First-principles data

Calculations on H interstitial near the Si₃N₄–Si(001) interface (0.4 Å deep in the amorphous Si₃N₄ measured from interface #1, number of bonds: 1 to N for charge +1 e, 1 to Si for charge -1 e) with TASK (remark: one site in one model; shallow levels aren't counted; its depth differs with its charge) yield a stable charge with the Fermi level at the VBM of Si of 1 e and a stable charge with the Fermi level at the CBM of Si of -1 e.